First-principles data

slab model of the orthorhombic Pca21 HfO2 (110) surface (free-standing, 7 cation layers), polar axis c, bare by r²SCAN+rVV10 (remark: this method missed its lab check) → change from the bulk in the spacing between cation layers 1 and 2 (counted from the face with the higher vacuum level) -11.3 %, change from the bulk in the spacing between cation layers 2 and 3 (counted from the face with the higher vacuum level) 6.0 %, change from the bulk in the spacing between cation layers 3 and 4 (counted from the face with the higher vacuum level) -0.7 %, change from the bulk in the spacing between cation layers 4 and 5 (counted from the face with the higher vacuum level) -2.8 %, change from the bulk in the spacing between cation layers 5 and 6 (counted from the face with the higher vacuum level) 6.9 %, change from the bulk in the spacing between cation layers 6 and 7 (counted from the face with the higher vacuum level) -16.8 %